| formula | space group | system | functional | remark | result |
|---|---|---|---|---|---|
| Ti2CoVSi2 | R3m | - | PBEsol | without LO-TO splitting | highest-frequency Γ mode without LO–TO splitting 432 cm-1 |
| CuS2C2O6F6 | P-1 | -1% uniaxial strain along [010] | LDA+U | - | max. atomic spin moment m_s 0.713 μB |
| MnCu2Zn | P4/mmm | -1% biaxial strain in the (001) plane | HSE06 | - | net magnetization 0.00 μB/atom |
| Y2AsSb | P3m1 | at 3 GPa | HSE06 | - | computed band-gap energy 0.00 eV |